DFT results

When the ZnSc₃Mg(110) surface in No. 63 (9.1 Å thick film) is calculated with r2SCAN, the near-Fermi-level density of states (DOS, window half-width ≈ 0.2 eV) is 1.071 states/eV per atom.

We ran SOGGA on a (001) film of GeO2 (about 10 Å thick, with Te for the outermost O) and found that its near-Fermi-level density of states (DOS, window half-width ≈ 0.2 eV) is 0.117 states/eV per atom.

When Au4Ag3Sn2 in C2/m is calculated with HSE06, the near-Fermi-level density of states (DOS, window half-width ≈ 0.2 eV) is 0.203 states/eV per atom.

When Pd2AuGa2 in P4/mbm is calculated with HSE03+SOC, the near-Fermi-level density of states (DOS, window half-width ≈ 0.2 eV) is 0.251 states/eV per atom.

We ran PBEsol on the Cu₈Pt₂Rh(100) surface in No. 12 (12.7 Å thick film) and found that its near-Fermi-level density of states (DOS, window half-width ≈ 0.2 eV) is 0.543 states/eV per atom.

We ran rev-vdW-DF2 on the (100) surface of ZrTi4Ir in C2/m (16.1 Å film) and found that its near-Fermi-level density of states (DOS, window half-width ≈ 0.2 eV) is 1.250 states/eV per atom.

We ran rVV10 on the Sn₂Ta(101) surface in No. 140 (6.5 Å thick film) (remark: doubtful: the cells may differ in a second way, such as a distortion that only some of them made, so their differences needn't come from the stated change) and found that its near-Fermi-level density of states (DOS, window half-width ≈ 0.2 eV) is 0.730 states/eV per atom.

We ran SCAN+rVV10 on the (100) surface of Pt8Sb in I4/mmm (8.4 Å film) and found that its near-Fermi-level density of states (DOS, window half-width ≈ 0.2 eV) is 1.079 states/eV per atom.

When GaZnBa in No. 194 is calculated with HSE06, the near-Fermi-level density of states (DOS, window half-width ≈ 0.2 eV) is 0.698 states/eV per atom.

We ran r2SCAN on the AlB₂(11-20) surface in No. 191 (4.5 Å thick film) and found that its near-Fermi-level density of states (DOS, window half-width ≈ 0.2 eV) is 0.298 states/eV per atom.

We ran PBEsol on the Ni₅Ta₂(110) surface in No. 72 (11.0 Å thick film) and found that its near-Fermi-level density of states (DOS, window half-width ≈ 0.2 eV) is 0.723 states/eV per atom.

When the AlAg₆(0001) surface in No. 148 (4.7 Å thick film) is calculated with MVS (remark: doubtful), the near-Fermi-level density of states (DOS, window half-width ≈ 0.2 eV) is 0.293 states/eV per atom.

When the RuTa₅(110) surface in No. 123 (11.3 Å thick film) is calculated with MS-PBEl, the near-Fermi-level density of states (DOS, window half-width ≈ 0.2 eV) is 0.936 states/eV per atom.

We ran PBEsol on the (001) surface of Nb2Ru in I4/mmm (19.1 Å film) and found that its near-Fermi-level density of states (DOS, window half-width ≈ 0.2 eV) is 1.284 states/eV per atom.

We ran v2-sregTM on the AuMgSb(110) surface in No. 216 (11.4 Å thick film) and found that its near-Fermi-level density of states (DOS, window half-width ≈ 0.2 eV) is 0.218 states/eV per atom.

When the VZr₂N₂(110) surface in No. 12 (16.4 Å thick film) is calculated with LDA, the near-Fermi-level density of states (DOS, window half-width ≈ 0.2 eV) is 0.530 states/eV per atom.